First-principles data

Formula & Symmetry & Case & Theory & Remark & Electron affinity [eV] & experiment \\
\hline
hexagonal Ba12Cl5F19 & P-62m & (10-10) facet, terminated by Cl over Ba, from the bulk band edges & hybrid DFT (HSE06) & - & 0.08 & - \\
Cu2CdSiSe3S & Cm & (11-2) surface, ending in Se over Si, from the bulk band edges & hybrid DFT (HSE06) & - & 4.03 & - \\
VTe4 & P4/mcc & (101) surface, ending in Te over Te and V, from the bulk band edges & r2SCAN+rVV10 & - & 4.76 & - \\
orthorhombic MgCa2Sb2 & Cmc21 & (010) facet, terminated by Ca over Sb, from the bulk band edges & hybrid DFT (HSE06) & - & 2.56 & - \\
monoclinic SnZnSbP & Cc & (001) facet, terminated by half a layer of SbP over ZnSn, from the bulk band edges & hybrid DFT (HSE06) & - & 4.06 & - \\
SrIn2Se4 & Fddd & (010) surface, ending in half a plane of Sr over Se, In2Se2, Se, Sr and Se, from the bulk band edges & r2SCAN+rVV10 & - & 2.64 & - \\
C4H6HgN8 & I41/a & (100) surface, ending in half a plane of N over CH, from the bulk band edges & r2SCAN+rVV10 & - & 2.81 & - \\
Cs3MnO3 & P-1 & (011) surface, ending in Cs over Cs and Cs, from the bulk band edges & r2SCAN+U & The ionisation energy lies outside the usual range, so it may be wrong & -0.29 & - \\
trigonal NbRb2F6 & P-3m1 & (10-10) facet, terminated by RbF over 2 F, from the bulk band edges & hybrid DFT (HSE06) & - & 1.04 & - \\
ZrSe3 & P21/m & (10-1) surface, ending in half a plane of Se over Zr, half a plane of Se and Se, from the bulk band edges & hybrid DFT (HSE06) & - & 4.42 & - \\
Ca2FeSbO6 & P21/c & (10-1) surface, ending in 2 O over O, from the bulk band edges & hybrid DFT (HSE06) & - & 3.37 & - \\
FeSi-type RuSi & P213 & (111) surface, ending in half a plane of Ru over Si, from the bulk band edges & DFT (r2SCAN) & - & 4.61 & - \\
monoclinic ZnNa2B6O11 & C2/c & (110) facet, terminated by O over Na, O, B, BO and NaBO2, from the bulk band edges & DFT (r2SCAN) & - & 0.95 & - \\
rock salt calcium oxide & Fm-3m & (210) facet, terminated by half a layer of CaO over CaO, from the bulk band edges & hybrid DFT (HSE06) & - & -0.31 & CaO (Fm-3m): electron affinity = 1 eV \\
tetragonal In3Ru & P42/mnm & (111) facet, terminated by In over 2 In, from the bulk band edges & DFT (r2SCAN) & - & 4.01 & - \\
monoclinic Ti6Ba2O13 & C2/m & (001) facet, terminated by Ba (out of BaTi) over O, from the bulk band edges & r2SCAN+U & - & 1.46 & - \\
monoclinic rubidium lithium molybdate & Cc & (31-1) facet, terminated by O over O, from the bulk band edges & DFT (r2SCAN) & - & 2.44 & - \\
monoclinic ordered SrTe0.75Se0.25 & P2/c & (010) facet, terminated by Sr2Te2 over Sr2TeSe, from the bulk band edges & r2SCAN+rVV10 & - & 2.74 & - \\
1T-hafnium disulfide & P-3m1 & (0001) facet, terminated by S over Hf, from the bulk band edges & hybrid DFT (HSE06) & - & 4.99 & - \\
Al2TiO5 & Cmc21 & (010) surface, ending in O (out of AlO2) over Ti, O, O, Al, AlO (out of AlO2) and 2 O, from the bulk band edges & DFT (r2SCAN) & - & 5.86 & - \\
BiInO3 & Pnma & (001) surface, ending in 2 O over O, from the bulk band edges & hybrid DFT (HSE06) & - & 2.51 & - \\
keatite (SiO2) & P43212 & (101) surface, ending in SiO over O, from the bulk band edges & hybrid DFT (HSE06) & - & 2.07 & SiO2 (amorphous): electron affinity = 0.9 eV (298 K) \\
tetragonal NbHfO4 & I41md & (110) facet, terminated by 2 O over HfNb, from the bulk band edges & hybrid DFT (HSE06) & - & 3.90 & - \\
monoclinic NiMgAgF6 & C2/c & (001) facet, terminated by Ag over 3 F, from the bulk band edges & r2SCAN+U & - & 5.89 & - \\
tetragonal RuNiHf2Sb2 & I-42d & (101) facet, terminated by Ni over HfSb and Ni, from the bulk band edges & hybrid DFT (HSE06) & - & 3.23 & - \\
monoclinic CoSr2F6 & P21/c & (001) facet, terminated by F over Sr2F2, from the bulk band edges & hybrid DFT (HSE06) & - & 2.13 & - \\
triclinic UTe4Br5 & P-1 & (010) facet, terminated by Br over Br, Br and Br, from the bulk band edges & r2SCAN+rVV10 & - & 5.05 & - \\
Zn2SeS & P-4m2 & (001) surface, ending in half a plane of Zn over S, from the bulk band edges & hybrid DFT (HSE06) & - & 3.31 & - \\
trigonal ordered Mg0.5Hg0.5S & P3m1 & (10-10) facet, terminated by half a layer of MgS over HgS, from the bulk band edges & hybrid DFT (HSE06) & - & 4.54 & - \\
rhombohedral Ru3Nb2Ge2 & R3m & (01-15) facet, terminated by Nb over Ru and Ge, from the bulk band edges & hybrid DFT (HSE06) & - & 3.29 & - \\
monoclinic LaMn4O10B3 & Cm & (010) facet, terminated by O over B, from the bulk band edges & hybrid DFT (HSE06) & - & 3.51 & - \\
La4Ti3O12 & R-3 & (10-11) surface, ending in O over Ti, from the bulk band edges & hybrid DFT (HSE06) & - & 2.66 & - \\